{"compound": "ZrSnSe3Te", "system": "sheet, +3% biaxial strain in its plane", "method": "r2SCAN+rVV10+SOC", "D(E) averaged from about 0.2 eV below to about 0.2 eV above EF [states/eV per atom]": 0.194, "E_strain [meV/atom]": 17.07, "average in-plane stress (tensile positive) [N/m]": 1.950}
{"compound": "fcc iridium", "space_group": "Fm-3m", "method": "r2SCAN meta-GGA", "D(E) averaged from about 0.2 eV below to about 0.2 eV above EF [states/eV per atom]": 0.896, "average Fermi velocity [10⁵ m/s]": 8.058}
{"compound": "Co3Al4", "space_group": "C2/m", "method": "GGA-PBEsol", "D(E) averaged from about 0.2 eV below to about 0.2 eV above EF [states/eV per atom]": 0.553}
{"compound": "CoAg", "space_group": "P3m1", "system": "-0.5% biaxial strain in the (0001) plane", "method": "DFT-LDA", "D(E) averaged from about 0.2 eV below to about 0.2 eV above EF [states/eV per atom]": 0.618, "average Fermi velocity [10⁵ m/s]": 4.503, "DOS spin polarization near EF [%]": -48.20, "maximum local spin moment [μ_B]": 1.634}
{"compound": "RuCoSi4", "space_group": "P4/mmm", "method": "GGA-PBEsol", "D(E) averaged from about 0.2 eV below to about 0.2 eV above EF [states/eV per atom]": 0.410}
{"compound": "L10 PtNi", "space_group": "P4/mmm", "system": "at 4 GPa", "method": "r2SCAN meta-GGA", "D(E) averaged from about 0.2 eV below to about 0.2 eV above EF [states/eV per atom]": 1.728}
{"compound": "TiTaN", "space_group": "Cmmm", "system": "+3.6% shear strain between [100] and [001]", "method": "PW91", "D(E) averaged from about 0.2 eV below to about 0.2 eV above EF [states/eV per atom]": 0.554, "E_strain [meV/atom]": 7.190, "τ_shear [GPa]": 4.851}
{"compound": "WMo3N4", "space_group": "P-6m2", "system": "+1.12% shear strain between [11-20] and [1-100]", "method": "GGA-PBE", "D(E) averaged from about 0.2 eV below to about 0.2 eV above EF [states/eV per atom]": 0.369, "E_strain [meV/atom]": 0.816, "τ_shear [GPa]": 2.305}
{"compound": "InGaNSb", "space_group": "Pmc21", "system": "+2% uniaxial strain along [001]", "method": "r2SCAN+SOC", "D(E) averaged from about 0.2 eV below to about 0.2 eV above EF [states/eV per atom]": 0.097, "uniaxial stress σ (positive in tension) [GPa]": 2.620}
{"compound": "PtTe", "space_group": "R-3m", "system": "+2% biaxial strain in the (0001) plane", "method": "DFT-LDA", "D(E) averaged from about 0.2 eV below to about 0.2 eV above EF [states/eV per atom]": 0.504, "average Fermi velocity [10⁵ m/s]": 7.707, "E_strain [meV/atom]": 8.720, "mean in-plane stress σ∥ (positive = tensile) [GPa]": 3.145}
{"compound": "Ag5AuSn2", "space_group": "Pm", "method": "r2SCAN meta-GGA", "D(E) averaged from about 0.2 eV below to about 0.2 eV above EF [states/eV per atom]": 0.257}
{"compound": "TaWO4", "space_group": "Cmmm", "system": "at 5 GPa", "method": "r2SCAN meta-GGA", "remark": "doubtful", "D(E) averaged from about 0.2 eV below to about 0.2 eV above EF [states/eV per atom]": 0.407}
{"compound": "dicalcium silicide (Ca2Si)", "space_group": "P6_3/mmc", "method": "GGA-PBEsol", "D(E) averaged from about 0.2 eV below to about 0.2 eV above EF [states/eV per atom]": 0.091}
{"compound": "Zr5Nb3", "space_group": "Pm", "method": "DFT-LDA", "D(E) averaged from about 0.2 eV below to about 0.2 eV above EF [states/eV per atom]": 1.280}
{"compound": "Si2CGe", "space_group": "Pm", "method": "PW91", "D(E) averaged from about 0.2 eV below to about 0.2 eV above EF [states/eV per atom]": 0.061}
{"compound": "NiTi2S2Se2", "space_group": "Cm", "method": "GGA-PBEsol", "D(E) averaged from about 0.2 eV below to about 0.2 eV above EF [states/eV per atom]": 0.381}
{"compound": "Sr2RuTaO6", "space_group": "P4/mmm", "method": "GGA-PBE", "D(E) averaged from about 0.2 eV below to about 0.2 eV above EF [states/eV per atom]": 0.295, "maximum local spin moment [μ_B]": 0.664}
{"compound": "Fe3Co3Zn2C2", "space_group": "P4mm", "system": "-1% biaxial strain in the (001) plane", "method": "GGA-PBEsol", "D(E) averaged from about 0.2 eV below to about 0.2 eV above EF [states/eV per atom]": 0.719, "DOS spin polarization near EF [%]": -68.29, "maximum local spin moment [μ_B]": 1.426, "E_strain [meV/atom]": 3.452, "mean in-plane stress σ∥ (positive = tensile) [GPa]": -5.714}
{"compound": "SiC", "space_group": "P63/mmc", "method": "revPBE", "D(E) averaged from about 0.2 eV below to about 0.2 eV above EF [states/eV per atom]": 0.119, "E − E(P3m1) [meV/atom]": 793.0}
{"compound": "PtPd2", "space_group": "I4/mmm", "method": "LAK", "D(E) averaged from about 0.2 eV below to about 0.2 eV above EF [states/eV per atom]": 1.920}
{"compound": "SnAl2", "space_group": "Immm", "system": "+1.6% biaxial strain in the (010) plane", "method": "PBE+SOC", "D(E) averaged from about 0.2 eV below to about 0.2 eV above EF [states/eV per atom]": 0.463, "average Fermi velocity [10⁵ m/s]": 13.74}
{"compound": "ZrW2N3", "space_group": "I4/mmm", "method": "GGA-PBE", "D(E) averaged from about 0.2 eV below to about 0.2 eV above EF [states/eV per atom]": 0.516}
{"compound": "Ti5C2N3", "space_group": "I4/mmm", "system": "+1% biaxial strain in the (110) plane", "method": "optB86b-vdW", "D(E) averaged from about 0.2 eV below to about 0.2 eV above EF [states/eV per atom]": 0.347}
{"compound": "cadmium tin diphosphide (CdSnP2)", "space_group": "R3m", "system": "-1.5% uniaxial strain along [0001]", "method": "GGA-PBEsol", "D(E) averaged from about 0.2 eV below to about 0.2 eV above EF [states/eV per atom]": 0.133, "E_strain [meV/atom]": 1.627, "uniaxial stress σ (positive in tension) [GPa]": -1.332}
{"compound": "KGeAsCl2", "space_group": "P-6m2", "method": "DFT-LDA", "D(E) averaged from about 0.2 eV below to about 0.2 eV above EF [states/eV per atom]": 1.158}
{"compound": "TiHfCN", "space_group": "R3m", "method": "GGA-PBE", "D(E) averaged from about 0.2 eV below to about 0.2 eV above EF [states/eV per atom]": 0.309, "average Fermi velocity [10⁵ m/s]": 6.380}
{"compound": "Nb3Ta3PtAl", "space_group": "R3", "system": "+2.25% biaxial strain in the (0001) plane, other dimensions held", "method": "r2SCAN meta-GGA", "D(E) averaged from about 0.2 eV below to about 0.2 eV above EF [states/eV per atom]": 1.221, "E_strain [meV/atom]": 22.98, "mean in-plane stress σ∥ (positive = tensile) [GPa]": 9.259}
{"compound": "Eu2PtAu", "space_group": "Fm-3m", "system": "+2.4% biaxial strain in the (001) plane, other dimensions held", "method": "GGA-PBEsol", "remark": "doubtful", "D(E) averaged from about 0.2 eV below to about 0.2 eV above EF [states/eV per atom]": 1.657, "DOS spin polarization near EF [%]": 71.02}
{"compound": "orthorhombic nickel monogermanide", "space_group": "Pnma", "method": "MS2", "D(E) averaged from about 0.2 eV below to about 0.2 eV above EF [states/eV per atom]": 0.289}
{"compound": "Au3Ag3Sn2", "space_group": "Amm2", "system": "-2.4% biaxial strain in the (001) plane", "method": "DFT-LDA", "remark": "doubtful", "D(E) averaged from about 0.2 eV below to about 0.2 eV above EF [states/eV per atom]": 0.244, "E_strain [meV/atom]": 5.961}
{"compound": "Ta2NbN3", "space_group": "P-6", "system": "on the lattice of Ta2VN3", "method": "GGA-PBEsol", "D(E) averaged from about 0.2 eV below to about 0.2 eV above EF [states/eV per atom]": 0.094}
{"compound": "body-centered cubic copper", "method": "GGA-PBE", "D(E) averaged from about 0.2 eV below to about 0.2 eV above EF [states/eV per atom]": 0.299, "average Fermi velocity [10⁵ m/s]": 10.96}